Calculated properties

Formula  Space group  Method  Remark  Total magnetic moment per atom [μB/atom]
Ir2Si2U  I4/mmm, No. 139  r2SCAN  -  0.00
InPdSm  P-62m, No. 189  r2SCAN  4f moments left out  0.00
Ag2Ga2Se3Te  C2, No. 5  r²SCAN+rVV10  -  0.00
Ga4GeSb2Se  I-42m, No. 121  r²SCAN+rVV10  -  0.00
Sc3Mg2Tc  Cmmm  r2SCAN  -  0.00
SrMg2Pd  Cmcm  optB86b-vdW  -  0.00
F6IrZn  R-3, No. 148  r2SCAN  the magnetic order is undecided  0.12
Dy2Hg3Sn3  Pmmm, No. 47  r2SCAN  4f moments left out  0.00
BiZnO3  R3  r2SCAN  -  0.00
H2O8Se2Zn  P21/c, No. 14  r²SCAN+rVV10  -  0.00
AuSnY2  Amm2, No. 38  r2SCAN  -  0.00
Ba2MnSe3  Pnma, No. 62  r²SCAN+rVV10  -  0.00